First-principles data

| Compound | Case | Method | Remark | Result |
|---|---|---|---|---|
| Si(110) slab with H atoms on the remaining surface sites | band of the rock of GeH3 bonded to Si (mixed with the motion of the slab's own bonds; 2 modes per cell) at the reacting site after the step GeH4(g) → GeH3* + H* (at two bonded surface atoms (bare Si and bare Si)), 1.3 nm² per periodic cell | rev-vdW-DF2 | the product may have lower forms | ω_harm (intensity-weighted mean) 469 cm⁻¹ |
| α-cristobalite SiO2(101) with 4.9 single silanols per nm² | band of the symmetric Si-O stretch of O bonded to C and Si (mixed with the skeletal bend at Si bonded to C and three O; the higher in wavenumber of 2 such; one mode per cell) at the reacting site after the step O-H* + SiPh(OMe)3 → O-SiPh(OMe)2* + MeOH, 1.6 nm² cell | r²SCAN+rVV10 | such values missed their lab check in r2SCAN+rVV10; the product may have lower forms | ω_harm 781 cm⁻¹ |